DFT-r2SCAN gives ScPd4Sn [C2/m] a mean Bader effective charge QB of Sc of 1.64 e, a mean Bader effective charge QB of Pd of -0.53 e and a mean Bader effective charge QB of Sn of 0.49 e.
r2SCAN+rVV10 predicts that La2CoGaBi [P4/mmm] has a reflectivity at 450 nm of 49 %, a reflectivity at 550 nm of 49 %, a reflectivity at 633 nm of 51 % and a reflectivity at 650 nm of 51 %.
r2SCAN+rVV10 predicts that K3Pb2US6 [C2/m] has a dNN(U–S) of 2.65 Å, a dNN(Pb–S) of 2.96 Å and a dNN(K–S) of 3.11 Å.
DFT-r2SCAN predicts that NaPdTeO6 [P-31c] has a DOS(EF) of 0.50 per eV per atom.
r2SCAN+rVV10 shifted to the HSE06 gap gives Ag2BeBr4 [I-42m] a no(589 nm) of 1.93 and a real part of the refractive index for E ∥ c at 589 nm of 1.95.
DFT-r2SCAN predicts that CuGeSbO5 [C2/c] has a dE_g/dP of 13.2 meV/GPa, a computed bandgap volume deformation potential αV of -1.55 eV, a computed volume deformation potential of the minimum direct band gap of -2.57 eV and a K of 118 GPa.
DFT-r2SCAN gives Sr2Pd4ZnSn3 [P-4m2] a DOS at the Fermi level (SOC included) of 0.48 per eV per atom.
DFT-r2SCAN predicts that Ni7GaSi2 [I4/mmm] has a reflectivity at 450 nm of 50 %, a reflectivity at 550 nm of 60 %, a reflectivity at 633 nm of 64 % and a reflectivity at 650 nm of 65 %.